Calculated properties

one hydrogen atom adsorbed on a 1T-phase SnS₂ monolayer
functional: DFT-PBEsol
remark: the same calculation in r2SCAN+rVV10 missed its lab check on barriers
activation energy for adatom hopping along the easiest direction: 0.286 eV

polar Pca2₁ phase of Hf₀.₇₅Zr₀.₂₅O₂ with 6.25 cat.% Si, cell and ions relaxed to zero stress, single Hf₂₃Zr₇Si₂O₆₄ SQS cell
functional: r2SCAN+rVV10
volume/cation: 33.16 Å3
avg. polar displacement of anions vs. ideal fluorite lattice sites: 0.217 angstrom

a-Al₂O₃ with an areal fluorine density of 7.2×10¹⁴ cm⁻², ligand transfer F* + Al(C2H5)3 → C2H5* + AlF(C2H5)2, which hands C2H5 to a top Al atom (originally bonded to 2 O and 2 F), 1.11 nm² surface cell
functional: HSE06-D3(BJ)//r2SCAN+rVV10
remark: not checked against measurements; one patch of a glass that a learned potential made; the surface is metastable, as it has a lower form
energy of the most stable bound configuration located relative to reactants at infinite separation: -2.20 eV
reaction energy from the strongest-bound state located to the separated products: 1.86 eV

acid hydrolysis of the Si–O bond in the SiO₂ cluster model Si(OH)₃-OSi(OH)₂F by aqueous H₃O⁺, 3 extra explicit H2O, [etchant] = 1 M, associative pathway
functional: PBE0-D3(BJ)/SMD//B3LYP-D4
remark: this method missed its lab check; the change with temperature is unreliable; a structure keeps a stray imaginary mode; probably too high, as the hydronium must stay beside the bond
log10 k (Eyring, per bond, k in s⁻¹, 80 °C, 1 M etchant): -2.2
log10 k (Eyring, per bond, k in s⁻¹, 160 °C, 1 M etchant): -1.5

Si3N4 on the polar faces of Al0.25Ga0.75N, Si atom (bonded to 3 N at 1.72 to 1.82 Å; 1.7 Å from the defect's centre; 0.8 Å into the amorphous Si3N4 from the interface at the N face (000-1) of Al0.25Ga0.75N) at an N vacancy (charge +1; 0.8 Å into the Al0.25Ga0.75N from the interface at the N face (000-1) of Al0.25Ga0.75N) in a stack
functional: PBEsol ΔSCF on HSE06 geometries
remark: atoms' shifts narrowly missed their lab check; one small model of the interface; the frozen core made Si's shifts 12% too large in test molecules
Si 2p binding energy shift with respect to the same atom without the defect: 0.11 eV
contribution of initial-state effects to the silicon 2p XPS shift compared with the same atom without the defect: 0.72 eV
final-state term of ΔEB(Si 2p) relative to the same atom in the defect-free model: -0.61 eV

cubic BAs, Znᵢ center, lowest-energy structure on the migration pathway
functional: DFT-PBEsol
remark: not checked against measurements
relaxation volume at charge +2, Fermi level at the top of the valence band: 16.1 Å3
charge-state +2 relaxation volume, Fermi level pinned to the conduction band edge: 13.9 Å3

adsorbed Al monomer on clean TaN(100) (cubic, distorted)
functional: transition-state theory on r2SCAN+rVV10 with rev-vdW-DF2's prefactor
remark: this method missed its lab check on barriers; the slab's magnetism may be an artefact; a soft, vacancy-free slab, unlike the real crystal
single-path hopping rate in the most favourable direction at 25 °C: 0.058 s⁻¹
single-path hopping rate in the most favourable direction at 100 °C: 34 s⁻¹
single-path hopping rate in the most favourable direction at 250 °C: 50000 s⁻¹
single-path hopping rate in the most favourable direction at 400 °C: 2.8e+06 s⁻¹

Al₀.₅Ga₀.₅N(0001) under H coverage, reaction H* + H* → H2(g) (recombinative desorption) at two neighbouring top atoms (Ga-H and Ga-H), H atop 3 of 4 outermost atoms, 1.02 nm² lateral cell
functional: r2SCAN+rVV10
remark: its k-points omit Γ, so the gap may be too wide; one random arrangement of the alloy
E_LUMO − E_vac of the slab after reaction, with any gaseous byproduct removed: -4.20 eV

amorphous Ga2O3, O atom (bonded to 2 Ga; to 3 Ga without the defect; 1.44 Å from the defect) at an O vacancy holding two H (charge +2; as one H on metal and a hydroxyl; the missing O was bonded to 3 Ga; nearest metals Ga at 1.8 Å, Ga at 1.8 Å, Ga at 2.3 Å, Ga at 2.9 Å and Ga at 3.3 Å)
functional: DFT (r2SCAN)
remark: such values missed their lab check; a learned potential made the glass
¹⁷O quadrupole coupling constant (C_Q): -5.31 MHz
ηQ: 0.82

vacuum-separated HfO₂ (011) slab containing 8 cation planes and constructed from the antipolar orthorhombic structure (space group Pbca), indexing cell 10.0 Å × 5.2 Å × 5.0 Å, H₂O uptake of 6 per 72 Å² per side
functional: r2SCAN+rVV10
remark: not checked against measurements; some molecules are loosely bound and turn easily; sensitive to the arrangement of H
absolute vacuum-level difference between the two surfaces: 0.00 eV
change in ionization potential relative to the bare film (from the bulk VBM, averaged over both surfaces): -0.84 eV

near-interface Si vacancy in Si₂N₂O/Si(001), Si side of interface 2, depth 5.0 Å, site with 4 Si neighbors, EF = E_VBM of Si, Si reference
functional: DFT (r2SCAN)
remark: one site in one model; not checked against measurements
E_form(q = 0): 3.17 eV

4H-SiC (P6₃mc), As_Si-Sc_Si, Si(h) and Si(k) sites, total magnetization 1 μ_B (q = +1) and 0 μ_B (q = 0)
functional: DFT (r2SCAN)
remark: one charge would lose its carrier to a band; such barriers missed their lab check, and real ones can be far lower
Eb,p (classical, CC diagram, q = 0 before capture): 0.08 eV
ΔEb for h⁺ capture (Marcus), initial charge state 0: 0.08 eV